Simulation summary

r2SCAN with spin–orbit coupling run on RbBrF6 [R-3m], electrons (remark: The electrons are so heavy that they may hop rather than move in bands, which the calculation assumes) finished: thermoelectric power at room temperature and a carrier density of 1e+18 cm⁻³ = -780 uV/K, thermoelectric power at room temperature and a carrier density of 1e+19 cm⁻³ = -581 uV/K, thermoelectric power at room temperature and a carrier density of 1e+20 cm⁻³ = -383 uV/K, thermoelectric power at room temperature and a carrier density of 1e+21 cm⁻³ = -185 uV/K
HSE06 with spin–orbit coupling run on KHgAs [P6_3/mmc], n-type conduction finished: thermoelectric power at room temperature and a carrier density of 1e+18 cm⁻³ = -260 uV/K, thermoelectric power at room temperature and a carrier density of 1e+19 cm⁻³ = -140 uV/K, thermoelectric power at room temperature and a carrier density of 1e+20 cm⁻³ = -45 uV/K